Calculated properties

ZnBeSe2 (I-42d) by r2SCAN+D3(BJ)-ATM -> frequency of the highest optical mode at Γ in the computed cell 521.8 1/cm
C₂BiSbO₆ (#160) by r2SCAN+D3(BJ) -> frequency of the highest optical mode at Γ in the computed cell 1498 1/cm
AgCuAl2S4 (I-42m) by LDA -> bulk modulus B_0 91 GPa
ordered Hf₀.₂₅Ti₀.₅Zr₀.₂₅O₂ (#44) by r2SCAN -> atomic volume 12 Å³/atom
AuNaC₂ (#12) by MACE-MPA-0 (machine-learned potential) -> atomic volume 18 Å³/atom
Ag₂ZnLu₃Li₃ (#174) by SevenNet-l3i5 (machine-learned potential) -> Voigt–Reuss–Hill shear modulus 16.92 GPa, VRH-averaged elastic modulus E 45.99 GPa, frequency of the highest optical mode at Γ in the computed cell 418.4 1/cm, mixing energy relative to LiLuZn and LiLuAg in the P6̄2m structure -13.35 meV/atom, Poisson's ratio ν_H in the Hill approximation 0.359, polycrystalline longitudinal sound velocity 3.222 km s⁻¹
Y₂SrP (#166) by HSE06 -> DOS near E_F (about ±0.2 eV) 0.844 states/eV per atom, average band velocity magnitude at E_F 2.906 10⁵ m/s
RhNaS₂ (#166) by PBEsol -> elastic stiffness constant C13 44.53 GPa, elastic stiffness constant C33 79.09 GPa, elastic stiffness constant C44 29.14 GPa, Poisson's ratio ν_H in the Hill approximation 0.286, polycrystalline longitudinal sound velocity 5.151 km s⁻¹, transverse wave speed c_T in a polycrystalline solid 2.821 km s⁻¹
HfMgO₃ (#148) by PBEsol -> lowest optical phonon frequency at Γ (imaginary shown as negative) 128.0 1/cm, mean electronic dielectric constant ε_∞ 4.016, direction-averaged n(0) 2.004, birefringence (n_e − n_o) -0.151
InCr₂B (#194) by PBEsol -> formation energy 0.1 eV per atom
BiLi₂CsBr₆ (#148) by PBEsol -> bulk modulus B_0 12 GPa
WAlLaO₆ (#149) by PBEsol (remark: doubtful: two programs disagree under PBEsol) -> birefringence (n_e − n_o) -0.044
YLaK₂O₄ (#10) by HSE06 -> formation energy -2.8 eV per atom
Zn3Si (Cmmm) by HSE06 -> computed band gap E_g 0.0 eV
ZrNiCuAl (F-43m) by HSE06 -> DOS near E_F (about ±0.2 eV) 0.285 states/eV per atom, average band velocity magnitude at E_F 5.098 10⁵ m/s
RuTaN₂ (#150) by HSE06 -> computed band gap E_g 0.0 eV
GeSe2 (R-3m) by rVV10 -> ρ 5.445 g cm⁻³, mean distance to the closest neighbouring atom 2.643 Å, lattice parameter a 3.730 Å, lattice constant c 17.50 Å, average Ge-site bond length (6 nearest neighbors) 2.643 Å; vs observed: GeSe2 (amorphous): density 4.22 g/cm³
Au₂Hf (#139) by HSE06 -> DOS near E_F (about ±0.2 eV) 0.358 states/eV per atom, average band velocity magnitude at E_F 3.302 10⁵ m/s
AlGaMgSeS₂Te (#1), -0.8% (001) biaxial strain by SOGGA -> mean electronic dielectric constant ε_∞ 6.093, direction-averaged n(0) 2.468
RbO₂Cl (#63) by r2SCAN -> static dielectric constant κ 6
AlLaTe₂ (#6), uniaxial ε_[001] = -3.6%, ε_⊥ = 0 by SCAN0 -> computed band gap E_g 1.5 eV
PtCd3 (Pmmm) by PBEsol -> electron-phonon coupling parameter 0.328, electron mean free path at 300 K 15.48 nm
antiperovskite PbCa₃O by LDA -> frequency of the highest optical mode at Γ in the computed cell 359.0 1/cm
AlB3N2As2 (Cmm2) by PET-MAD-S 1.6 (machine-learned potential) -> elastic-constant Debye temperature T_D 668.6 K